Computed values

At the PBE+D3(BJ) level, a two-dimensional structure of S3 Se1 Sn2 (space group Cm) (layer number N = 1) (remark: doubtful) shows an IP of 6.2 eV.
At the DFT-PBEsol level, a two-dimensional structure of Mo4 S1 Se7 (space group Cm) (layer number N = 1) (remark: doubtful) shows an IP of 5.4 eV.
At the HSE06@PBE level, a scheelite-type barium tungsten oxide(001) slab (6.5 Å thick layer) shows a computed lowest direct band-gap energy E_dir of 6.381 eV.
At the PET-MAD-S 1.6 (machine-learned potential) level, Cd4 Hg1 Te5 (space group I-4) (remark: without LO-TO splitting) shows a highest optical phonon frequency at Γ of 144 1/cm.